We ran HSE06 ΔSCF on r²SCAN+rVV10 geometries on an N atom (bonded to 2 C, and to Ti of the surface) of intact adsorbed pyridine on clean anatase TiO₂(101) surface (adsorbed at an areal density of 0.86/nm²) and found that its N 1s binding energy (referenced to the vacuum level of the adsorbate-free surface, calibrated to one measured line) is 405.25 eV.